First-principles data

- amorphous InGaZnO4 (cooled at 3 K/ps), O atom (bonded to 2 In, 1 Ga and 1 Zn; 3.21 Å from the defect) at an O vacancy (charge +2; the missing O was bonded to 2 In, 1 Ga and 1 Zn; nearest metals Zn at 2.0 Å, In at 2.4 Å, Ga at 2.6 Å, In at 2.8 Å and Zn at 3.2 Å): HSE06 on r2SCAN geometries (remark: such values missed their lab check; a learned potential made the glass) C_Q (e²qQ/h) of ¹⁷O -4.28 MHz